Relaxed structures from a DFT study of O on N's site next to O on N's site in BN (P63/mmc); at the measured lattice

They can include metastable forms, forms that only their symmetry keeps from distorting, and reference structures, such as a clean host or a free molecule. Many lattices were held, and may come from another functional. Learned potentials proposed many of the starting structures, and made any amorphous part.

A supercell with the defect (48 B, 46 N and 2 O atoms), relaxed in r2SCAN:
96
Lattice="7.512 0 6.661 -7.512 0 6.661 0 -8.6741 -6.661" pbc="T T T"
N 1.416 -7.949 -4.73
B 0.14 -7.324 -4.664
B -3.762 -7.938 -1.654
B 3.752 -7.939 -1.733
N 2.501 -7.216 -1.661
B -2.509 -5.772 -1.65
B 2.499 -5.771 -1.664
N -1.257 -5.048 -1.65
B 1.246 -3.602 -1.662
N -0.005 -2.88 -1.692
B -1.257 -7.94 -1.635
B 1.249 -7.94 -1.637
N -2.508 -7.217 -1.645
N -0.003 -7.216 -1.621
B -0.005 -5.77 -1.636
N 1.247 -5.047 -1.644
O 5.736 -8.251 0.733
B 4.866 -7.331 1.344
N 4.998 -5.885 1.504
N -1.24 -7.953 1.626
B -2.463 -7.21 1.637
B 6.261 -5.167 1.649
B 3.751 -5.109 1.603
N 3.755 -3.658 1.623
N 1.217 -3.548 1.638
B 2.512 -2.901 1.641
B -0.039 -2.748 1.635
N 0.025 -1.273 1.612
B -0.79 -0.004 1.574
N -3.684 -7.955 1.656
N 1.205 -7.957 1.717
N 3.665 -7.992 1.749
B -0.018 -7.204 1.664
B 2.441 -7.233 1.73
N -4.98 -5.786 1.739
N -2.488 -5.751 1.655
N 2.471 -5.78 1.657
N -0.018 -5.741 1.656
B -3.749 -5.052 1.691
B -1.257 -4.99 1.664
B 1.227 -5.011 1.652
N -3.789 -3.615 1.72
N -1.282 -3.516 1.7
N 2.562 -1.46 1.682
B -4.902 -7.22 1.772
B -6.262 -5.114 1.765
B -2.572 -2.86 1.805
B 1.352 -0.711 1.759
O -2.683 -1.497 1.997
B -1.26 -7.942 4.881
N -2.512 -7.213 4.859
N -0.006 -7.217 4.924
B -2.51 -5.771 4.924
B 5.007 -1.432 4.916
N 3.753 -0.71 4.945
B 1.244 -7.939 4.96
N 2.498 -7.216 4.997
B -0.006 -5.773 4.955
B 2.498 -5.771 4.998
N -3.761 -5.047 4.972
N -1.256 -5.048 4.952
N 1.247 -5.048 4.99
N 3.752 -5.048 5.002
B -3.762 -3.602 4.994
B -1.257 -3.603 4.986
B 1.247 -3.603 4.999
B 3.752 -3.602 4.991
B 6.255 -3.602 4.981
N -5.013 -2.879 5.001
N -2.509 -2.879 4.997
N -0.004 -2.879 5.003
N 2.5 -2.879 5
N 5.004 -2.878 4.969
B -5.015 -1.433 4.997
B -2.508 -1.433 5.01
B -0.005 -1.433 5.018
B 2.501 -1.433 4.992
N -3.761 -0.71 5.008
N -1.256 -0.711 5.025
N 1.249 -0.711 5.022
N -1.263 -3.699 8.302
B -2.5 -2.943 8.282
B -0.026 -2.945 8.335
N -2.483 -1.485 8.284
N -0.026 -1.486 8.318
B -3.706 -0.735 8.318
B -1.251 -0.74 8.294
N 1.223 -3.666 8.371
B 2.455 -2.925 8.389
N 2.432 -1.479 8.402
B 1.2 -0.739 8.362
N 0.011 -5.878 8.493
B 3.665 -0.77 8.484
N -1.255 -0.714 11.503
B -0.008 -1.433 11.586
N 1.247 -0.71 11.624

A supercell with the defect (48 B, 46 N and 2 O atoms), relaxed in HSE06:
96
Lattice="7.512 0 6.661 -7.512 0 6.661 0 -8.6741 -6.661" pbc="T T T"
B -0.779 -8.673 -5.087
N 1.423 -7.946 -4.743
B 0.152 -7.319 -4.68
B -3.76 -7.94 -1.658
B 3.754 -7.94 -1.728
N -2.507 -7.218 -1.653
N 2.502 -7.217 -1.666
B -2.508 -5.773 -1.655
B 2.5 -5.772 -1.667
N -1.256 -5.049 -1.654
N -0.004 -2.881 -1.688
B -1.256 -7.941 -1.644
B 1.25 -7.941 -1.647
N -0.002 -7.217 -1.634
B -0.004 -5.771 -1.645
N 1.249 -5.049 -1.65
O 5.73 -8.251 0.761
B 4.86 -7.33 1.356
N 4.995 -5.885 1.517
N -1.241 -7.953 1.633
B -2.462 -7.208 1.643
B 3.748 -5.109 1.609
N 3.753 -3.657 1.627
N 1.215 -3.546 1.64
B 2.511 -2.9 1.644
B -0.039 -2.746 1.638
N 0.028 -1.269 1.618
N -3.68 -7.954 1.661
N 1.201 -7.956 1.713
N 3.656 -7.992 1.744
B -0.02 -7.202 1.666
B 2.436 -7.231 1.726
N -4.979 -5.785 1.735
N 2.468 -5.778 1.658
N -2.487 -5.75 1.659
N -0.019 -5.739 1.658
B 6.26 -5.167 1.652
B -3.749 -5.051 1.69
B -1.258 -4.987 1.666
B 1.225 -5.009 1.653
N -3.793 -3.616 1.715
N -1.284 -3.514 1.698
N 2.563 -1.459 1.683
B -4.896 -7.217 1.768
B -6.262 -5.112 1.759
B -2.577 -2.86 1.797
B 1.355 -0.708 1.757
O -2.695 -1.502 1.978
B -1.259 -7.943 4.896
N -2.51 -7.214 4.874
N -0.005 -7.218 4.933
B -2.508 -5.773 4.932
B 5.008 -1.433 4.925
N 3.754 -0.712 4.949
B 1.246 -7.94 4.963
N 2.5 -7.217 4.994
B -0.005 -5.774 4.959
B 2.5 -5.772 4.995
N -3.76 -5.048 4.974
N -1.255 -5.049 4.958
N 1.248 -5.049 4.99
N 3.753 -5.049 4.999
B -6.265 -3.603 4.998
B -3.761 -3.603 4.994
B -1.255 -3.604 4.986
B 1.248 -3.604 4.997
B 3.753 -3.603 4.99
B 6.256 -3.603 4.983
N -5.012 -2.88 5
N -2.507 -2.881 4.996
N -0.003 -2.88 5
N 2.501 -2.881 4.997
N 5.005 -2.88 4.972
B -5.014 -1.434 4.996
B -2.507 -1.434 5.006
B -0.004 -1.434 5.01
B 2.502 -1.435 4.989
N -3.76 -0.712 5.004
N -1.255 -0.712 5.017
N 1.25 -0.712 5.014
N -1.265 -3.699 8.306
B -2.501 -2.943 8.288
B -0.028 -2.945 8.336
N -2.484 -1.485 8.29
N -0.029 -1.486 8.32
B -3.705 -0.734 8.322
B -1.253 -0.739 8.3
N 1.221 -3.665 8.367
B 2.452 -2.924 8.384
N 2.426 -1.479 8.395
B 1.196 -0.738 8.359
N 0.013 -5.876 8.484
B 3.658 -0.771 8.473
N -1.253 -0.715 11.521
B -0.006 -1.434 11.594
N 1.248 -0.711 11.628

A supercell with the defect (48 B, 46 N and 2 O atoms), relaxed in PBEsol:
96
Lattice="7.512 0 6.661 -7.512 0 6.661 0 -8.6741 -6.661" pbc="T T T"
N 1.406 -7.949 -4.697
B 0.123 -7.324 -4.632
B -3.765 -7.94 -1.655
B 3.749 -7.94 -1.742
N 2.498 -7.218 -1.665
B 2.496 -5.772 -1.665
B 1.242 -3.603 -1.663
N -0.008 -2.881 -1.698
B -1.26 -7.942 -1.636
B 1.246 -7.942 -1.641
N -2.511 -7.218 -1.644
N -0.006 -7.218 -1.624
B -2.512 -5.773 -1.65
B -0.009 -5.772 -1.637
N -1.26 -5.049 -1.65
N 1.244 -5.049 -1.644
O 5.749 -8.254 0.71
B 4.882 -7.329 1.333
N 5.004 -5.882 1.489
N -1.238 -7.951 1.624
B -2.464 -7.207 1.641
N 2.476 -5.778 1.644
B 3.757 -5.107 1.588
B 1.232 -5.009 1.644
N 3.758 -3.656 1.61
N 1.219 -3.547 1.632
B 2.515 -2.9 1.635
B -0.034 -2.749 1.634
N 0.023 -1.275 1.617
B -0.8 -0.013 1.586
N -3.687 -7.953 1.668
N 1.212 -7.954 1.718
N 3.677 -7.987 1.744
B -0.013 -7.202 1.662
B 2.45 -7.229 1.725
N -2.486 -5.75 1.663
N -0.014 -5.74 1.652
B 6.264 -5.162 1.65
B -3.747 -5.05 1.708
B -1.253 -4.988 1.666
N -3.784 -3.612 1.739
N -1.277 -3.517 1.704
N 2.561 -1.458 1.688
B -4.907 -7.219 1.798
N -4.981 -5.784 1.765
B -6.263 -5.112 1.79
B -2.564 -2.856 1.818
B 1.347 -0.71 1.776
O -2.664 -1.487 2.003
B -1.263 -7.944 4.871
B 1.241 -7.94 4.949
N -2.515 -7.215 4.851
N -0.009 -7.218 4.91
B -2.513 -5.773 4.919
B -0.009 -5.775 4.944
N -1.26 -5.049 4.945
B 5.003 -1.434 4.903
N 3.749 -0.712 4.933
N 2.495 -7.218 4.99
B 2.495 -5.772 4.992
N -3.764 -5.049 4.97
N 1.244 -5.05 4.982
N 3.749 -5.05 5
B -3.765 -3.604 4.994
B -1.26 -3.605 4.984
B 1.244 -3.604 4.995
B 3.748 -3.604 4.986
B 6.251 -3.604 4.976
N -5.016 -2.88 5.001
N -2.512 -2.881 4.998
N -0.007 -2.881 5.001
N 2.497 -2.881 4.995
N 5.001 -2.88 4.96
B -5.019 -1.434 4.993
B -2.512 -1.435 5.012
B -0.009 -1.435 5.017
B 2.498 -1.435 4.985
N -3.765 -0.712 5.007
N -1.26 -0.712 5.028
N 1.246 -0.713 5.019
N -1.26 -3.695 8.3
B -2.497 -2.939 8.273
B -0.022 -2.941 8.342
N -2.482 -1.482 8.279
N -0.021 -1.483 8.32
B -3.706 -0.732 8.323
B -1.248 -0.736 8.292
N 1.226 -3.664 8.389
B 2.46 -2.922 8.408
N 2.44 -1.475 8.415
B 1.207 -0.735 8.368
N 0.008 -5.877 8.515
B 3.677 -0.765 8.491
N -1.258 -0.716 11.491
B -0.011 -1.435 11.575
N 1.243 -0.712 11.615

A supercell with the defect (48 B, 46 N and 2 O atoms), relaxed in RPBE:
96
Lattice="7.512 0 6.661 -7.512 0 6.661 0 -8.6741 -6.661" pbc="T T T"
N 1.405 -7.949 -4.699
B 0.121 -7.327 -4.638
B 3.751 -7.939 -1.746
N 2.501 -7.217 -1.655
B 2.497 -5.771 -1.658
B 1.244 -3.602 -1.653
N -0.007 -2.88 -1.691
B -3.764 -7.939 -1.644
B -1.259 -7.941 -1.634
B 1.248 -7.941 -1.629
N -2.51 -7.217 -1.645
N -0.004 -7.217 -1.616
B -2.511 -5.772 -1.649
B -0.007 -5.77 -1.631
N -1.259 -5.048 -1.648
N 1.246 -5.048 -1.634
O 5.741 -8.256 0.701
B 4.88 -7.332 1.346
N 5.002 -5.884 1.496
N -3.689 -7.954 1.642
N -1.239 -7.952 1.605
B -2.465 -7.208 1.617
N -2.487 -5.751 1.637
N -0.015 -5.74 1.648
B 6.262 -5.163 1.648
B 3.756 -5.109 1.602
N 3.757 -3.657 1.62
N 1.217 -3.547 1.638
B 2.513 -2.9 1.641
B -0.037 -2.748 1.634
N 0.019 -1.275 1.614
B -0.801 -0.009 1.58
N 1.212 -7.955 1.718
B -0.014 -7.203 1.654
B 2.45 -7.23 1.741
N -4.982 -5.785 1.734
N 2.475 -5.779 1.661
B -3.748 -5.051 1.678
B -1.255 -4.989 1.653
B 1.23 -5.01 1.651
N -3.784 -3.612 1.713
N -1.279 -3.516 1.696
N 2.559 -1.458 1.685
N 3.679 -7.989 1.775
B -4.909 -7.22 1.776
B -6.265 -5.115 1.768
B -2.565 -2.857 1.815
B 1.345 -0.71 1.773
O -2.663 -1.489 2.038
N -2.514 -7.213 4.827
B -1.262 -7.942 4.854
N -0.008 -7.217 4.91
B -2.512 -5.772 4.911
B -0.008 -5.773 4.949
N -1.258 -5.048 4.945
B 5.005 -1.432 4.899
N 3.751 -0.711 4.936
B 1.242 -7.939 4.961
N 2.496 -7.217 5.008
B 2.496 -5.771 5.005
N -3.763 -5.048 4.971
N 1.245 -5.049 4.997
N 3.75 -5.048 5.006
B -3.764 -3.603 5.003
B -1.259 -3.604 4.99
B 1.245 -3.603 5.007
B 3.75 -3.602 4.994
B 6.253 -3.602 4.98
N -5.015 -2.879 5.014
N -2.51 -2.88 5.007
N -0.006 -2.88 5.009
N 2.499 -2.88 5.008
N 5.002 -2.879 4.965
B -5.018 -1.433 5.01
B -2.51 -1.434 5.021
B -0.007 -1.434 5.026
B 2.5 -1.434 4.997
N -3.763 -0.711 5.023
N -1.258 -0.711 5.031
N 1.247 -0.712 5.034
N -1.261 -3.697 8.294
B -2.498 -2.941 8.272
B -0.023 -2.942 8.327
N -2.483 -1.483 8.269
N -0.021 -1.484 8.304
B -3.708 -0.733 8.31
B -1.249 -0.737 8.277
N 1.225 -3.665 8.366
B 2.459 -2.923 8.386
N 2.441 -1.476 8.403
B 1.207 -0.736 8.357
N 0.006 -5.88 8.507
B 3.676 -0.768 8.508
N -1.256 -0.715 11.474
B -0.01 -1.434 11.577
N 1.244 -0.711 11.629
